First-principles data

Compound & Symmetry & Functional & Result & measured \\
\hline
tetragonal Mg$_{3}$AlV$_{8}$O$_{16}$ & No. 115 & DFT-r2SCAN & mass per unit volume 4.34 g/cm^3; formation energy ΔE$_{cp}$ relative to the most competing phases 3 meV/atom; crystal binding energy relative to isolated atoms 6.05 eV/atom & - \\
orthorhombic Li$_{3}$Mg$_{3}$SbAs$_{2}$ & No. 44 & r2SCAN+rVV10 & mass per unit volume 3.23 g/cm^3; formation energy ΔE$_{cp}$ relative to the most competing phases 14 meV/atom; crystal binding energy relative to isolated atoms 2.94 eV/atom & - \\
monoclinic Sr$_{23}$ZnZr$_{4}$O$_{32}$ & No. 8 & PBE0 & mass per unit volume 4.75 g/cm^3; formation energy ΔE$_{cp}$ relative to the most competing phases 29 meV/atom & - \\
alpha-quartz silica & No. 154 & DFT-PBEsol & mass per unit volume 2.60 g/cm^3; formation energy ΔE$_{cp}$ relative to the most competing phases -318 meV/atom & density = 2.648 g/cm³ (α-quartz) \\
orthorhombic Cu$_{2}$Si & No. 71 & DFT-r2SCAN & mass per unit volume 7.20 g/cm^3; crystal binding energy relative to isolated atoms 4.12 eV/atom; electronic DOS g(E$_{F}$) 0.256 per eV per atom & - \\
hexagonal BaPtSb & No. 194 & DFT-r2SCAN & mass per unit volume 8.41 g/cm^3; formation energy ΔE$_{cp}$ relative to the most competing phases 7 meV/atom; crystal binding energy relative to isolated atoms 4.51 eV/atom; electronic DOS g(E$_{F}$) 0.88 per eV per atom & - \\
NaCuO2 & Cmcm & r2SCAN+U & mass per unit volume 3.82 g/cm^3; formation energy ΔE$_{cp}$ relative to the most competing phases 12 meV/atom & - \\
Sc3Co2Al & Fd-3m & DFT-r2SCAN & mass per unit volume 4.57 g/cm^3; formation energy ΔE$_{cp}$ relative to the most competing phases 96 meV/atom; crystal binding energy relative to isolated atoms 4.48 eV/atom; electronic DOS g(E$_{F}$) 0.79 per eV per atom & - \\